Within rVV10, a 2D slab of indium monosulfide in R-3m (3-layer stack) is found to have a m_e* of 0.19 m_0.

A sheet of Pb4O2SBr2 in C2/m (2 layers) was studied in rVV10, where its m_e* equals 0.28 m_0.

Within HSEsol, a 2D slab of AcFBrI in R3m (1 monolayer) is found to have a m_e* of 0.52 m_0.

Within mBJ, Ba3SrMg2Si4O14 in Cm is found to have a m_e* of 0.56 m_0.

Within HSE06 hybrid DFT, a 2D slab of Ge2STe in Pmc21 (4-layer stack) (remark: doubtful: the result may have an error that comes from the set-up or the analysis) is found to have a m_e* of 0.43 m_0.

A sheet of In2S3 in Pbam (1 layer) was studied in rVV10, where its m_e* equals 0.33 m_0.

Cu2HfS2Se in C2/m was studied in vdW-DF3-opt2 (remark: doubtful), where its m_e* equals 0.97 m_0.

Within MS-B86bl, Sb2Te3 in Fdd2 (remark: doubtful: it relaxed to a cell whose proportions differ from the given one's by over 8%) is found to have a m_e* of 0.11 m_0.

CsVCl6 in F-43m was studied in DFT-LDA (remark: doubtful), where its m_e* equals 5.36 m_0.

SrBiF5 in C2/c was studied in r2SCAN meta-GGA, where its m_e* equals 1.36 m_0.

Na3LiS4 in C222 was studied in HSE06 hybrid DFT, where its m_e* equals 0.61 m_0.

Within r2SCAN meta-GGA, BaSrIn2I6 in R3 (remark: doubtful) is found to have a m_e* of 1.08 m_0.

Sc2Zr2O7 in C2/m was studied in HSE12, where its m_e* equals 0.65 m_0.

MgAg2SiTe4 in I-42m was studied in r2SCAN meta-GGA, where its m_e* equals 0.15 m_0.

Within GAM, a 2D slab of H3CdSI3 in P1 (2-layer stack) is found to have a m_e* of 0.40 m_0.

Within PBEsol+D3(BJ), Ga4Se3S in C2/m is found to have a m_e* of 0.15 m_0.

Sb2S3 in P21/m was studied in r²SCAN+rVV10, where its m_e* equals 0.31 m_0.

Within rev-vdW-DF2, Bi5SbS9 in Cm is found to have a m_e* of 0.20 m_0.

Within r²SCAN+rVV10+SOC, HfSnPtS6 in P312 is found to have a m_e* of 0.93 m_0.

Sn2PtS4Se2 in Cm was studied in rVV10 (remark: doubtful: it relaxed to a cell whose proportions differ from the given one's by over 8%), where its m_e* equals 0.34 m_0.

Within r2SCAN meta-GGA, BST50 in P4mm is found to have a m_e* of 0.64 m_0.

Al3B2P4As in Cm was studied in r²SCAN-L (remark: doubtful), where its m_e* equals 0.40 m_0.

ZnCd3SSeTe2 in Pm was studied in DFT (PBEsol), where its m_e* equals 0.06 m_0.

Tl2MnSnCl6 in R-3 was studied in r2SCAN meta-GGA (remark: not the ground state), where its m_e* equals 0.70 m_0.